Calculated properties

According to rMS-RPBEl, Lu3As2Bi (space group P-3m1) has a density of states N(E) averaged over approximately EF ± 0.2 eV of 0.239 states/eV per atom.